{"formula": "4H-silicon carbide", "case": "oxygen–vacancy defect pair (O(C)–Va(Si)), 4H polytype, charge -1, spin 1/2, on the hexagonal site of C and the quasi-cubic site of Si, about C1 symmetry, nucleus: C with 4 Si at 1.88 to 1.90 Å, 2.92 Å from the atom with the most spin", "xc": "r2SCAN on HSE06 geometries", "remark": "in a test radical the isotropic part was over 25% off the all-electron value", "carbon-13 contact hyperfine coupling [MHz]": 21.9, "¹³C anisotropic hyperfine parameter b (A∥ = a + 2b) [MHz]": 4.14}